Crystal & System & Theory & r(H–O) for the bond made in the reaction [Å] & Mayer bond order (MBO) of the H–O bond created during the reaction \\
\hline
the reactant complex of the gas-phase protolysis Ta(CH3O)5 + HCl → Ta(CH3O)4Cl + CH3OH & singlet & ωB97X-D3(BJ) & 1.71 & 0.07 \\
product complex for the gas-phase protonolysis reaction Si(OCH$_{3}$)$_{4}$ + N$_{2}$H$_{4}$ → Si(NHNH$_{2}$)(OCH$_{3}$)$_{3}$ + CH$_{3}$OH & spin multiplicity 1 & ωB97X-D3(BJ) & 0.97 & 0.96 \\